{"formula": "ordered PbMg0.5Hg0.5S2", "sg": "No. 25", "xc": "LDA", "mean atomic volume [A^3/atom]": 21.8}
{"formula": "rutile (titanium(IV) oxide)", "xc": "LDA", "computed minimum direct energy gap [eV]": 1.778, "expt.": "smallest direct gap = 3.2 eV (rutile)"}
{"formula": "Cr3 P6 Sb2 W1", "sg": "No. 8", "xc": "r²SCAN", "average nearest-neighbor distance at the 7-coordinate Cr site [Å]": 2.470}
{"formula": "Ir1 Pd2", "sg": "No. 139", "case": "at 4 GPa", "xc": "vdW-DF", "density of states within about 0.2 eV of the Fermi energy [states/eV per atom]": 1.764, "avg. Fermi velocity v_F [10⁵ m/s]": 3.209}
{"formula": "Ag3 Co4", "sg": "No. 139", "xc": "SevenNet-l3i5 (machine-learned potential)", "ΔH_f [eV/atom]": 0.19}
{"formula": "Ti4Pt5Pd", "sg": "P4/mmm", "xc": "PBEsol", "elastic tensor component C33 [GPa]": 354.7, "elastic tensor component C44 [GPa]": 110.7, "Poisson's ratio (Hill)": 0.324, "longitudinal sound speed in the polycrystalline material [km/s]": 4.889, "S-wave velocity of the polycrystalline material [km/s]": 2.496, "Debye temperature (elastic) [K]": 338.2}
{"formula": "Hf1 Pd8", "sg": "No. 139", "xc": "GFN1-xTB (tight binding)", "mean atomic volume [A^3/atom]": 16.6}
{"formula": "AlBSb2", "sg": "R3m", "xc": "r²SCAN", "density ρ [g/cm^3]": 4.922, "average nearest-neighbor distance [Å]": 2.412, "lattice parameter a [Å]": 4.033, "length of lattice vector c [Å]": 40.42, "mean first-shell distance ⟨R⟩ for the Sb site [Å]": 2.477}
{"formula": "Mg2 O5 Sc2", "sg": "No. 194", "case": "-1.5% uniaxial strain along [1-100]", "xc": "r2SCANh", "computed minimum direct energy gap [eV]": 4.847}
{"formula": "Ag1 Eu1 F1 Te1", "sg": "No. 129", "xc": "r2SCANh", "computed E_g [eV]": 1.39}
{"formula": "Fe6 Ge6 Ni1", "sg": "No. 71", "xc": "PBEsol", "magnetic moment per atom [μ_B/atom]": 0.68}
{"formula": "Ag1 Cu2", "sg": "No. 63", "xc": "HSE06", "density of states within about 0.2 eV of the Fermi energy [states/eV per atom]": 0.239}
{"formula": "K3TeO3F3", "sg": "R3", "xc": "PBEsol", "mean atomic volume [A^3/atom]": 17.2}
{"formula": "InGaAl8As4P6", "sg": "Pm", "xc": "HSE06", "photon energy at which the absorption coefficient reaches 10 μm⁻¹ [eV]": 3.644, "R at 589 nm [%]": 25.08, "refractive index at 589 nm": 3.007, "absorption index k at 589 nm": 0.000, "refractive index at 193 nm": 1.968, "absorption index k at 193 nm": 3.129}
{"formula": "Ir1 Pd4 Zn5", "sg": "No. 123", "xc": "PET-MAD-S 1.6 (machine-learned potential)", "isotropic shear modulus μ (Hill approximation) [GPa]": 44.03, "VRH Young's modulus [GPa]": 120.0, "elastic tensor component C11 [GPa]": 164.9, "elastic tensor component C12 [GPa]": 144.6, "elastic tensor component C13 [GPa]": 128.0, "elastic tensor component C33 [GPa]": 177.3}
{"formula": "Al2 Ge1 Se1", "sg": "No. 122", "case": "-1.6% biaxial strain in the (001) plane", "xc": "r²SCAN", "directional harmonic mean hole mass ⟨1/m_h*⟩⁻¹ [mₑ]": 0.475, "strain energy [meV/atom]": 4.076, "mean in-plane stress σ_∥ (positive = tensile) [GPa]": -1.717}
{"formula": "Br6 Ca1 Rb1 Sb1", "sg": "No. 149", "xc": "PBEsol", "isotropic shear modulus μ (Hill approximation) [GPa]": 3.99, "VRH Young's modulus [GPa]": 10.66, "elastic tensor component C11 [GPa]": 22.90, "elastic tensor component C12 [GPa]": 13.83, "elastic tensor component C13 [GPa]": 8.15}
{"formula": "Au2 Ba2 Zn1", "sg": "No. 12", "xc": "vdW-DF3-opt2", "computed E_g [eV]": 0.00}
{"formula": "Br5 Cu1 Li4", "sg": "No. 160", "case": "+2% uniaxial strain along [11-20]", "xc": "PBEsol", "mean atomic volume [A^3/atom]": 23.9}
{"formula": "SrAg3", "sg": "R-3m", "xc": "PBEsol", "mean atomic volume [A^3/atom]": 24.1}
{"formula": "Hf2RePt", "sg": "P4/mmm", "xc": "PET-OMAD-S (machine-learned potential)", "ΔH_f [eV/atom]": -0.75}
{"formula": "Fe1 Ir2 Nb3 Ti6", "sg": "No. 65", "xc": "r²SCAN", "remark": "doubtful: it includes the strain energy of another functional's geometry", "ΔH_f [eV/atom]": -0.39}
{"formula": "Ga4 Mn1 O8 Zn1", "sg": "No. 216", "case": "+2% biaxial strain in the (111) plane", "xc": "PBEsol", "magnetic moment per atom [μ_B/atom]": 0.36}
{"formula": "infinite-layer SrCuO2", "sg": "P4/mmm", "xc": "r²SCAN", "Debye temperature (elastic) [K]": 496.0}
{"formula": "L12 Pd3Sn", "case": "-1% biaxial strain in the (001) plane", "xc": "r²SCAN", "density ρ [g/cm^3]": 11.45, "average nearest-neighbor distance [Å]": 2.801, "minimum first-shell coordination distance d_min of Sn [Å]": 2.801, "distance from tin to the furthest atom in its first coordination sphere [Å]": 2.832, "strain along the (001) plane normal [%]": 1.157}
{"formula": "B1 Hf3 N2", "sg": "No. 71", "xc": "PBEsol", "Debye temperature (elastic) [K]": 529.2}
{"formula": "Ca1 Co2 Si1 Y1", "sg": "No. 44", "xc": "HSE06", "remark": "without LO-TO splitting", "maximum zone-center phonon frequency (no LO-TO splitting) [cm^-1]": 427}
{"formula": "ordered Nb0.75Ta0.25Ti", "sg": "No. 123", "xc": "MACE-MPA-0 (machine-learned potential)", "remark": "doubtful: it relaxed to a cell whose proportions differ from the given one's by over 8%; without LO-TO splitting", "maximum zone-center phonon frequency (no LO-TO splitting) [cm^-1]": 177}
{"formula": "Al1 Ge1 O6 Ta1", "sg": "No. 102", "xc": "GW (G₀W₀@r2SCAN)", "computed minimum direct energy gap [eV]": 3.940}
{"formula": "ordered Ba1.5Sr0.5PbO3", "sg": "No. 164", "xc": "r²SCAN", "ΔH_f [eV/atom]": -2.32}
{"formula": "Ga2 N7 Sc3 Y2", "sg": "No. 160", "case": "-2.4% biaxial strain in the (0001) plane", "xc": "r²SCAN", "electron effective mass m* [mₑ]": 0.37}
{"formula": "Al2 Cd2 Y1", "sg": "No. 139", "xc": "GAM", "density of states within about 0.2 eV of the Fermi energy [states/eV per atom]": 0.278}